First-principles data

ωB97X-D3(BJ) run on gaseous Sn(MeCp)2⁻, doublet, rearranged, anion of: bis(methylcyclopentadienyl)tin finished: Sn Hirshfeld charge = 0.13 e, integrated spin density on the Sn atom (Hirshfeld partitioning) = 0.77
r²SCAN on HSE06 geometries run on wurtzite AlN [P6_3mc], interstitial nitrogen complexed with hafnium on the aluminum site (N_i–Hf_Al), charge +1, spin 1/2, about C1 symmetry, nucleus: N with 1 N at 1.34 Å, 2 Al at 1.86 to 1.93 Å and 1 Hf at 2.14 Å, part of the defect, 1.34 Å from the atom with the most spin finished: ¹⁴N quadrupole coupling constant e²qQ/h = -3.24 MHz, net unpaired spin inside the atomic Voronoi polyhedron = 0.267 electrons
r²SCAN with half a core hole run on amorphous Ga-Zn oxide (Ga:Zn = 2:1), O atom (neighbours Ga at 1.86 Å (which has 4 O), Ga at 1.90 Å (4 O), Zn at 2.08 Å (4 O), Zn at 2.11 Å (4 O)), defect-free, quenched sample 2, 1 eV broadening, energy scale calibrated to ZnO's measured peak (remark: such values missed their lab check; a learned potential made the glass) finished: oxygen K-edge XAS onset (0.25 Mb cross-section threshold) = 532.95 eV, O K-edge XAS intensity-weighted average energy (IWAE, 528–548 eV) = 539.29 eV, E_peak (O K-edge XAS, peak 1 of 3) = 534.7 eV, energy of the 2nd of 3 maxima in the oxygen K-edge X-ray absorption spectrum = 536.9 eV, O K-edge XAS peak energy E_peak (3rd of 3) = 539.2 eV
HISS run on interstitial H in amorphous In-Sc oxide (In:Sc = 5:1) (remark: a learned potential made the glass; not checked against measurements) finished: standard deviation over sites of the lowest single-hop barrier for proton transfer to another O, charge +1 = 0.28 eV
DD-PBE0 on HSE06 geometries run on bixbyite In2O3, silicon on the indium site complexed with magnesium on the indium site (SiIn–MgIn), charge +1, spin 1/2, on the In site with 6 O at a mean 2.18 Å and the In site with 6 O at a mean 2.19 Å, about C1 symmetry, nucleus: In with 6 O at 2.12 to 2.29 Å, 2.24 Å from the atom with the most spin (remark: a lower, rearranged state exists; the isotropic part lacks core polarization) finished: ¹¹⁵In isotropic hyperfine constant = -63.2 MHz, ¹¹⁵In anisotropic HF coupling A_aniso (A∥ = A_iso + 2A_aniso) = -2.53 MHz
DFT (PBEsol) run on Pt at the Σ11 (113)[1-10] symmetric tilt grain boundary in fcc Rh, one solute atom per 0.84 nm² (remark: only its sign in r2SCAN was checked against measurements) finished: change in Griffith work of interfacial separation per solute atom (Rice-Wang, negative if embrittling), solute at the energetically preferred site on either fracture surface = -0.24 eV
PBEsol on HSE06 geometries run on ZrHfO4 [Pc], yttrium on the zirconium site complexed with yttrium on the zirconium site (YZr–YZr), polar orthorhombic phase, Hf and Zr in alternate (001) planes, charge -1, spin 1/2, about C1 symmetry, nucleus: O with 2 Hf at 2.10 to 2.17 Å, 1 O at 2.38 Å and 1 Y at 2.40 Å, with the most spin (remark: this charge is never the stable one) finished: isotropic ¹⁷O HFCC = -24.7 MHz, ¹⁷O dipolar hyperfine coupling T (A∥ = a_iso + 2T) = -72.7 MHz, ¹⁷O quadrupolar coupling constant C_Q = -7.34 MHz, net unpaired spin inside the atomic Voronoi polyhedron = 0.480 electrons
r²SCAN on r²SCAN+rVV10 geometries run on hydroxylated monoclinic ZrO2(-111) surface (4.5 bridging OH/nm²), intact adsorbed benzotriazole, adsorbed at a surface density of 0.75 × 10¹⁴ per cm² (remark: at best metastable, as a reacted form is lower; a bond of the surface opens) finished: adsorbate-induced vacuum level shift relative to the adsorbate-free surface = -0.49 eV
PBEsol ΔSCF on r²SCAN geometries run on rhombohedral perovskite AlLaO3, oxygen vacancy complexed with nitrogen on the oxygen site (VO–NO), charge -1, atom: N with 2 Al at 1.89 to 1.91 Å and 4 La at 2.51 to 2.71 Å, part of the defect (remark: such values missed their lab check) finished: N 1s core-level binding energy shift relative to substitutional N on the O site in charge state -1 = 0.11 eV
TASK on r²SCAN+rVV10 geometries run on zero-bias MIM junction of FE Hf0.5Zr0.5O2(111) (Pca2_1) with Ru(0001) on both sides, 6 cation planes thick, ordered alloy, hcp Ru strained to fit the film, abrupt single-domain model, polarization counted from cubic fluorite, with Hf in place of all the outermost cations at its top interface, at the top electrode (remark: the same calculation in r2SCAN+rVV10 missed its lab check; includes any change in the interface's bonding) finished: ferroelectric modulation of the electron barrier height (polarisation away from minus towards the electrode) = -0.19 eV
PBEsol on r²SCAN geometries run on cubic HfC [Fm-3m], vacancy-mediated migration of yttrium, Hf-site substitutional–vacancy pair, vacancy also on the Hf site (remark: not checked against measurements) finished: binding energy of the solute–vacancy pair (positive values mean binding) = 0.81 eV
HISS run on H interstitial close to the Ge(001)/HfO2 interface, 1.4 Å into the amorphous HfO2 from interface 2, the lower (001) face of Ge against HfO2, bonded to 1 O at charge +1, bonded to 2 Hf at charge -1, Fermi level at the VBM of Ge, against H2 molecules (remark: one site in one model; not checked against measurements) finished: defect formation energy E_f for q = +1 = -1.80 eV
TASK on r²SCAN geometries run on In2O3 (Ia-3) with Re on 3.12% of the In sites (9.5×10²⁰ cm⁻³), periodic array of neutral dopants, site beside 6 O, at the undoped r2SCAN lattice, site symmetry -3, no spin-orbit coupling (remark: the same calculation in HSE06 missed its lab check) finished: calculated band-gap change ΔE_g for jellium electron doping of the pure host to the same carrier concentration = -0.053 eV, optical bandgap increase of the undoped host with as many excess electrons in a homogeneous neutralizing background = 1.084 eV, electron optical mass in the jellium-doped pure host at equal carrier density = 0.395 mₑ, unscreened plasma frequency of the undoped host with the same number of electrons in a jellium background = 1.83 eV
PW6B95-D3(BJ)//ωB97X-D3(BJ) run on post-reactive complex for TaHCl4 + AlH3 → TaH2Cl3 + AlH2Cl (ligand exchange, gas phase), singlet state (remark: not checked against measurements) finished: enthalpy change from the free reactants at 298 K = -160.9 kJ/mol
harmonic transition-state theory on rev-vdW-DF2 run on SiH4(a) → SiH3(a) + H(a) on Si-terminated Mo3Si(110) predosed to a coverage of 17.7 F atoms/nm², A = 1.35 nm² (remark: this method missed its lab check on clean surfaces' barriers; the surface itself rearranges; it may split as it lands; the barrier may be too high, as the path starts above the reactants' lowest state; the layer rearranges into a higher form than its reference, and a lower one may exist) finished: log10 of the forward rate constant in s⁻¹ at 200 °C = -14.3, log10 of the forward rate constant in s⁻¹ at 300 °C = -10.1, log10 of the forward rate constant in s⁻¹ at 400 °C = -7.1
r2SCAN meta-GGA run on HfSiO4 [I41/amd], Zn on Hf's site, net spin 0 μB at charge 0 and 1 μB at charge -1, in a metastable form at charge -1 (remark: the spin is unsure; one charge is never the lowest (negative U); less sure for a partly filled level; one vibration describes it poorly; such values missed their lab check) finished: effective phonon energy at charge 0, 0/-1 configuration coordinate = 75 meV, Huang–Rhys factor for lattice relaxation after the charge-state change 0 → -1, evaluated in charge state -1 = 130, effective phonon energy at charge -1, 0/-1 configuration coordinate = 34 meV
HSE06+D3(BJ)//r²SCAN+rVV10 run on Co₁ on α-cristobalite SiO2(101) bearing 4.9 Cl per nm², unreacted with the surface (remark: the same calculation in r2SCAN+rVV10 missed its lab check; an atom lies within the surface; rests on an intact structure that is metastable against reacting with the surface) finished: adsorption energy relative to the isolated gas-phase atom (positive = exothermic) = 0.03 eV
r2SCAN meta-GGA run on orthorhombic ZnMgO2 [Pmc2_1], fluorine at an interstitial site (F_i), ordered phase of the alloy finished: Q_Bader(F), q = -1 = -0.91 e
HSE06 on r²SCAN geometries run on InGaZnO4 (amorphous, quench rate = 270 K/ps), O atom (bonded to 3 In; 3.19 Å from the defect) at an O vacancy with one H 4.0 Å away (charge -1; as H on metal; the missing O was bonded to 2 In and 1 Ga; the metals nearest to the vacant site are Zn at 1.7 Å, In at 2.0 Å, In at 2.5 Å, Zn at 3.0 Å and Ga at 3.5 Å) (remark: such values missed their lab check; a learned potential made the glass; it may ionize in a larger cell; metals trap two of the electrons, and in HSE06 such forms are almost never as stable as charge +1) finished: electric quadrupole coupling constant C_Q of the O-17 nucleus = 4.00 MHz
PBEsol ΔSCF on r²SCAN+rVV10 geometries run on chlorinated rutile TiO2(110), with 2.6 terminal Cl and 2.6 bridging Cl per nm², O atom (bonded to Ru, and to Ti of the surface; one of 2 alike) of intact adsorbed RuO4, coverage 0.87 per nm² (remark: not checked against measurements; less sure, as electrons probably drifted into a level that the hole pulls down) finished: chemical shift ΔE_b of the oxygen 1s binding energy relative to oxygen bonded to ruthenium in RuO4 vapour = -1.34 eV
HISS run on C substituting for Si close to the interface between SiO2 and 4H-SiC(11-20), z = 0.6 Å into a-SiO2 (z = 0 at interface 2), bonding neighbors: 1 C, 3 O (remark: one site in one model; involves a charge that breaks a bond of the interface's own; the same calculation in HSE06 missed its lab check) finished: (0/-1) charge transition level above the VBM of 4H-SiC = 2.78 eV
LAK on r²SCAN geometries run on amorphous In-Zn oxide (In:Zn = 2:1), Zn atom (bonded to 4 O; 2.62 Å from the defect) at an O vacancy with one H 3.3 Å away (charge -1; as H on metal; the missing O was bonded to 3 In and 1 Zn; the metals nearest to the vacant site are In at 1.8 Å, In at 1.9 Å, In at 2.0 Å, In at 3.4 Å and In at 3.5 Å) (remark: such values missed their lab check; a learned potential made the glass; metals trap two of the electrons, and in HSE06 such forms are almost never as stable as charge +1) finished: ⁶⁷Zn quadrupolar coupling constant C_Q = 27.0 MHz
PW6B95-D3(BJ)//ωB97X-D3(BJ) run on gas-phase reaction WO(OH)3F + H2O → WO(OH)4 + HF (remark: the same calculation in ωB97M-V missed its lab check on activation energies; the saddle lies below the separated products) finished: ΔH‡(298 K) relative to separated reactants on the singlet surface = 12.4 kJ/mol
r2SCAN meta-GGA run on Cr at the coincidence interface of Cu(111) with N-terminated TiN(111), most stable site, one solute atom per 0.66 nm², matched at 4:3 surface cells, rotated by 30°, TiN strained by -2.4% and -2.4% (remark: an idealized interface, with no sites tried inside the TiN; the two sides sheared, so it depends on the coverage) finished: shortest Cr-N distance from the solute = 1.96 Å, shortest Cr-Cu distance from the solute = 2.51 Å, net Bader charge of the Cr solute = 1.20 e, Hirshfeld-projected local moment on the Cr impurity atom = 2.64 μ_B, V_Vor(Cr solute) = 10.7 Å^3
RPBE//rev-vdW-DF2 run on AlH(CH3)2* → Al(CH3)2* + H* on NiAl(110) (Al/Ni-terminated) with 2.4 nm⁻² of preadsorbed acetylacetonate, 1.64 nm² cell, acac: acetylacetonate (remark: an adsorbed state may be short-lived) finished: activation energy (E_a) relative to the adsorbed reactant state = 0.00 eV
r²SCAN+rVV10 run on SiMe3(NHSiMe3) adsorbed on bare monoclinic HfO2(001), associative (non-dissociative) adsorption at 0.95 nm⁻² (remark: the surface is metastable, as it has a lower form; at best metastable, as a reacted form is lower in r2SCAN+rVV10; a bond of the surface opens) finished: slab deformation energy = 0.32 eV, deformation energy of the adsorbate = 0.25 eV, adsorbate-surface interaction energy E_int at the adsorbed geometry = -2.13 eV, nonlocal dispersion contribution to the adsorption energy = -0.67 eV
r2SCAN meta-GGA run on α-quartz GeO2, sulfur on the oxygen site (SO), total spin moment of 0 μB in the +2 charge state and 1 μB in the +1 charge state, with a metastable structure in the +2 charge state (remark: the same atoms are lower as another defect; this method missed its lab check) finished: (2+/+) thermodynamic transition level above the valence band edge = 0.15 eV, (2+/+) thermodynamic transition level below the conduction band edge = 4.06 eV
harmonic transition-state theory on optB88-vdW//rev-vdW-DF2 run on the reaction Al(CH3)3* + WO2Cl2* → Al(CH3)3Cl* + WO2Cl* on W(110) (remark: the same calculation in rev-vdW-DF2 missed its lab check on barriers; a bond is so stretched that an adsorbate may be little more than its pieces; close to its periodic image, so may depend on the cell's size; only an estimate, as no saddle converged; further bonds break past the saddle) finished: base-10 logarithm of the per-site reverse rate constant in s⁻¹ at 300 °C and unit coverages = -8.6
harmonic transition-state theory on RPBE//rev-vdW-DF2 run on reaction Al(N(CH3)2)3* → Al(N(CH3)2)2* + N(CH3)2* on Al-terminated θ-CuAl2(001) precovered with 21.9 Cu per nm², A = 1.83 nm² (remark: the surface itself rearranges; the layer has a lower arrangement that the search missed; the layer rearranges into a lower form than its reference; the layer is metastable; may be too fast, as any rise to the separated fragments isn't counted) finished: log10 of the forward rate constant in s⁻¹ at 200 °C = 5.1, log10 of the forward rate constant in s⁻¹ at 300 °C = 6.5, log10 of the forward rate constant in s⁻¹ at 400 °C = 7.5
rev-vdW-DF2 run on *IrH(CO)4 → *Ir(CO)4 + *H on NH*-precovered Ir(111), 5.8 NH* nm⁻², A = 1.03 nm² (remark: the layer rearranges into a higher form than its reference, and a lower one may exist) finished: stretched Ir-H bond length in the TS geometry (bond breaking) = 2.54 Å, transition-state imaginary-mode wavenumber with immobile slab atoms, sign dropped = 335 cm^-1, net adsorbate charge at the transition state from Bader analysis = -0.46 e, zero-point energy correction to the forward activation energy = -0.05 eV
r2SCAN meta-GGA run on β-Ga2O3, fluorine on the oxygen site complexed with calcium on the gallium site (FO–CaGa), lowest-energy configuration for each charge state (remark: not checked against measurements) finished: V_rel (q = 0) = 12.6 Å^3, biaxial strain coefficient of the formation energy, (001) plane, tensile strain positive, charge state q = 0 = -224 meV/%, dE_f/dε (uniaxial stress ∥ [100], tensile ε > 0, q = 0) = -50 meV/%
harmonic transition-state theory on rev-vdW-DF2 run on the reaction N2H4* → NH2NH* + H* on Mo(321) precovered with 2.7 CH2CHCH2 per nm², 1.11 nm² cell (remark: this method missed its lab check on clean surfaces' barriers; the layer rearranges into a higher form than its reference, and a lower one may exist) finished: log10 of the forward rate constant in s⁻¹ at 200 °C = 9.9, log10 of the forward rate constant in s⁻¹ at 300 °C = 10.4, log10 of the forward rate constant in s⁻¹ at 400 °C = 10.7